Simulation summary

Q: What does HSE06 on r2SCAN geometries give for an In atom (bonded to 5 O and 1 H; to 6 O without the defect; 2.21 Å from the defect) at an O vacancy holding one H (charge -1; as H on metal; the missing O was bonded to 2 In, 1 Ga and 1 Zn; nearest metals Ga at 1.8 Å, Zn at 1.9 Å, In at 2.3 Å, In at 3.5 Å and In at 3.6 Å) in a-InGaZnO4 (cooling rate 270 K/ps) (remark: such values missed their lab check, which had only other elements; a learned potential made the glass; metals trap two of the electrons, and in HSE06 such forms are almost never as stable as charge +1; includes a lasting rearrangement of the glass)?
A: The ¹¹⁵In NQCC (C_Q) is 214 MHz.